Computed values

crystal & system & method & remark & ⁶⁷Zn quadrupole coupling constant (C_Q) [MHz] & asymmetry parameter of the nuclear quadrupole interaction \\
\hline
a-InGaZnO$_{4}$ & Zn atom (bonded to 5 O; 3.42 Å from the defect) at interstitial H (charge -1; as H on metal; nearest metals Zn at 1.7 Å, Zn at 1.7 Å, Ga at 2.8 Å, Zn at 3.4 Å and Ga at 3.5 Å) & DFT (r2SCAN) & such values missed their lab check; a learned potential made the glass; usually not the lowest form at this charge; includes a lasting rearrangement of the glass & -24.6 & 0.36 \\